We ran r2SCAN on Ti5TaOs4 (space group P4/mmm) and found that its states at the Fermi level per eV per atom of its element (Ti 3d) is 0.46, its states at the Fermi level per eV per atom of its element (Ta 5d) is 0.72 and its states at the Fermi level per eV per atom of its element (Os 5d) is 0.097.
We ran r2SCAN on MnRhPt2 (space group Cmmm) and found that its states at the Fermi level per eV per atom of its element (Mn 3d) is 0.15, its states at the Fermi level per eV per atom of its element (Rh 4d) is 1.13 and its states at the Fermi level per eV per atom of its element (Pt 5d) is 0.58.
We ran r2SCAN on V2Mo3 (space group R-3m) and found that its states at the Fermi level per eV per atom of its element (V 3d) is 0.69 and its states at the Fermi level per eV per atom of its element (Mo 4d) is 0.32.
When V4Al41 (space group F-43m) is calculated with r2SCAN, the states at the Fermi level per eV per atom of its element (V 3d) is 1.03 and the states at the Fermi level per eV per atom of its element (Al 3p) is 0.21.
We ran r2SCAN on Sr2Rh4InGa3 (space group P-4m2) and found that its states at the Fermi level per eV per atom of its element (Sr 4d) is 0.25, its states at the Fermi level per eV per atom of its element (Rh 4d) is 0.39, its states at the Fermi level per eV per atom of its element (In 5s) is 0.078, its states at the Fermi level per eV per atom of its element (In 5p) is 0.34, its states at the Fermi level per eV per atom of its element (Ga 4s) is 0.057 and its states at the Fermi level per eV per atom of its element (Ga 4p) is 0.37.
When Sr2NiPdGa4 (space group Amm2) is calculated with r2SCAN, the states at the Fermi level per eV per atom of its element (Sr 4d) is 0.35, the states at the Fermi level per eV per atom of its element (Ni 3d) is 0.43, the states at the Fermi level per eV per atom of its element (Pd 4d) is 0.17, the states at the Fermi level per eV per atom of its element (Ga 4s) is 0.045 and the states at the Fermi level per eV per atom of its element (Ga 4p) is 0.39.
When Sc4SiN2S (space group P-6m2) is calculated with r2SCAN, the states at the Fermi level per eV per atom of its element (Sc 3d) is 0.48, the states at the Fermi level per eV per atom of its element (Si 3p) is 0.15, the states at the Fermi level per eV per atom of its element (N 2p) is 0.022 and the states at the Fermi level per eV per atom of its element (S 3p) is 0.029.
We ran r2SCAN on Sc4Zr2N3S3 (space group C2/c) and found that its states at the Fermi level per eV per atom of its element (Sc 3d) is 0.36, its states at the Fermi level per eV per atom of its element (Zr 4d) is 0.64, its states at the Fermi level per eV per atom of its element (N 2p) is 0.043 and its states at the Fermi level per eV per atom of its element (S 3p) is 0.038.
We ran r2SCAN on Gd2VZnAs2O2 (space group P-4m2) and found that its states at the Fermi level per eV per atom of its element (O 2p) is 0.034.
When YbCdPb (space group P-62m) is calculated with r2SCAN, the states at the Fermi level per eV per atom of its element (Yb 5d) is 0.17, the states at the Fermi level per eV per atom of its element (Yb 4f) is 0.36, the states at the Fermi level per eV per atom of its element (Cd 4d) is 0.005, the states at the Fermi level per eV per atom of its element (Pb 6s) is 0.032 and the states at the Fermi level per eV per atom of its element (Pb 6p) is 0.16.
We ran r2SCAN on CaLa2Au6 (space group P6/mmm) and found that its states at the Fermi level per eV per atom of its element (Ca 3d) is 0.43, its states at the Fermi level per eV per atom of its element (La 5d) is 1.26, its states at the Fermi level per eV per atom of its element (La 4f) is 0.17 and its states at the Fermi level per eV per atom of its element (Au 5d) is 0.065.
We ran r2SCAN on Ti3W3B4 (space group Amm2) and found that its states at the Fermi level per eV per atom of its element (Ti 3d) is 0.50, its states at the Fermi level per eV per atom of its element (W 5d) is 0.33 and its states at the Fermi level per eV per atom of its element (B 2p) is 0.085.
We ran r2SCAN on antiperovskite Er3InN and found that its states at the Fermi level per eV per atom of its element (Er 5d) is 0.57, its states at the Fermi level per eV per atom of its element (In 5s) is 0.001, its states at the Fermi level per eV per atom of its element (In 5p) is 0.011 and its states at the Fermi level per eV per atom of its element (N 2p) is 0.031.
When Cu18Ga (space group R-3) is calculated with r2SCAN, the states at the Fermi level per eV per atom of its element (Cu 3d) is 0.10, the states at the Fermi level per eV per atom of its element (Ga 4s) is 0.11 and the states at the Fermi level per eV per atom of its element (Ga 4p) is 0.50.
When Ba3ScTa2O9 (space group P-3m1) is calculated with r2SCAN, the states at the Fermi level per eV per atom of its element (Ba 5d) is 0.069, the states at the Fermi level per eV per atom of its element (Sc 3d) is 0.52, the states at the Fermi level per eV per atom of its element (Ta 5d) is 1.05 and the states at the Fermi level per eV per atom of its element (O 2p) is 0.031.
We ran r2SCAN on La5Zn2Ga (space group I4/mcm) and found that its states at the Fermi level per eV per atom of its element (La 5d) is 0.98, its states at the Fermi level per eV per atom of its element (La 4f) is 0.10, its states at the Fermi level per eV per atom of its element (Zn 3d) is 0.013, its states at the Fermi level per eV per atom of its element (Ga 4s) is 0.019 and its states at the Fermi level per eV per atom of its element (Ga 4p) is 0.44.
We ran r2SCAN+rVV10 on CsRh5Te8 (space group C2/m) and found that its states at the Fermi level per eV per atom of its element (Rh 4d) is 0.33, its states at the Fermi level per eV per atom of its element (Te 5s) is 0.016 and its states at the Fermi level per eV per atom of its element (Te 5p) is 0.34.
We ran r2SCAN on V15Pt (space group Pm-3m) and found that its states at the Fermi level per eV per atom of its element (V 3d) is 1.17 and its states at the Fermi level per eV per atom of its element (Pt 5d) is 0.23.
We ran r2SCAN on CrN (space group P-6m2) and found that its states at the Fermi level per eV per atom of its element (Cr 3d) is 0.62 and its states at the Fermi level per eV per atom of its element (N 2p) is 0.084.
We ran r2SCAN on Y10In3Bi3 (space group P-62m) and found that its states at the Fermi level per eV per atom of its element (Y 4d) is 0.56, its states at the Fermi level per eV per atom of its element (In 5s) is 0.005, its states at the Fermi level per eV per atom of its element (In 5p) is 0.15, its states at the Fermi level per eV per atom of its element (Bi 6s) is 0.006 and its states at the Fermi level per eV per atom of its element (Bi 6p) is 0.050.
We ran r2SCAN on Co3Cu2Al8 (space group Cmmm) and found that its states at the Fermi level per eV per atom of its element (Co 3d) is 0.54, its states at the Fermi level per eV per atom of its element (Cu 3d) is 0.068 and its states at the Fermi level per eV per atom of its element (Al 3p) is 0.22.
We ran r2SCAN on CaPdAuBi (space group F-43m) and found that its states at the Fermi level per eV per atom of its element (Ca 3d) is 0.32, its states at the Fermi level per eV per atom of its element (Pd 4d) is 0.17, its states at the Fermi level per eV per atom of its element (Au 5d) is 0.068, its states at the Fermi level per eV per atom of its element (Bi 6s) is 0.021 and its states at the Fermi level per eV per atom of its element (Bi 6p) is 0.41.
We ran r2SCAN on CaMo2Si2C (space group P4/mmm) and found that its states at the Fermi level per eV per atom of its element (Ca 3d) is 0.15, its states at the Fermi level per eV per atom of its element (Mo 4d) is 0.86, its states at the Fermi level per eV per atom of its element (Si 3p) is 0.21 and its states at the Fermi level per eV per atom of its element (C 2p) is 0.15.
We ran r2SCAN on TiVC (space group I-42d) and found that its states at the Fermi level per eV per atom of its element (Ti 3d) is 0.55, its states at the Fermi level per eV per atom of its element (V 3d) is 0.69 and its states at the Fermi level per eV per atom of its element (C 2p) is 0.038.
When MoNi6Rh (space group Fmmm) is calculated with r2SCAN, the states at the Fermi level per eV per atom of its element (Mo 4d) is 0.49, the states at the Fermi level per eV per atom of its element (Ni 3d) is 0.88 and the states at the Fermi level per eV per atom of its element (Rh 4d) is 0.99.
When LiSmGe (space group P-62m) is calculated with r2SCAN, the states at the Fermi level per eV per atom of its element (Sm 5d) is 0.037, the states at the Fermi level per eV per atom of its element (Ge 4s) is 0.00 and the states at the Fermi level per eV per atom of its element (Ge 4p) is 0.046.
When Nb5Pt3 (space group Cmmm) is calculated with r2SCAN, the states at the Fermi level per eV per atom of its element (Nb 4d) is 0.76 and the states at the Fermi level per eV per atom of its element (Pt 5d) is 0.34.
When Pd14AgTe (space group Amm2) is calculated with r2SCAN, the states at the Fermi level per eV per atom of its element (Pd 4d) is 1.19, the states at the Fermi level per eV per atom of its element (Ag 4d) is 0.088, the states at the Fermi level per eV per atom of its element (Te 5s) is 0.089 and the states at the Fermi level per eV per atom of its element (Te 5p) is 0.50.
When SrAuZn (space group C2/m) is calculated with r2SCAN, the states at the Fermi level per eV per atom of its element (Sr 4d) is 0.61, the states at the Fermi level per eV per atom of its element (Au 5d) is 0.048 and the states at the Fermi level per eV per atom of its element (Zn 3d) is 0.005.
When La3ThN4 (space group Cmmm) is calculated with r2SCAN, the states at the Fermi level per eV per atom of its element (La 5d) is 0.33, the states at the Fermi level per eV per atom of its element (La 4f) is 0.040, the states at the Fermi level per eV per atom of its element (Th 6d) is 0.23, the states at the Fermi level per eV per atom of its element (Th 5f) is 0.088 and the states at the Fermi level per eV per atom of its element (N 2p) is 0.042.
We ran r2SCAN+rVV10 on La4GeSbSe2 (space group P2/m) and found that its states at the Fermi level per eV per atom of its element (Se 4p) is 0.046.
When V8Cr2Co (space group C2/m) is calculated with r2SCAN, the states at the Fermi level per eV per atom of its element (V 3d) is 0.80, the states at the Fermi level per eV per atom of its element (Cr 3d) is 0.52 and the states at the Fermi level per eV per atom of its element (Co 3d) is 0.36.